Computed values

amorphous InGaO_x (In/Ga = 2/1), In atom (bonded to 6 O at 2.13 to 2.29 Å), pristine structure from quench run 6; HSE06 on r2SCAN geometries (remark: such values missed their lab check, which had only other elements; a learned potential made the glass); quadrupole coupling C_Q of ¹¹⁵In -100 MHz
In-Ga-Zn oxide (amorphous, 5:1:6 metal atomic ratio), In atom (bonded to 6 O at 2.15 to 2.25 Å), pristine structure from quench run 7; HSE06 on r2SCAN geometries (remark: such values missed their lab check, which had only other elements; a learned potential made the glass); quadrupole coupling C_Q of ¹¹⁵In -156 MHz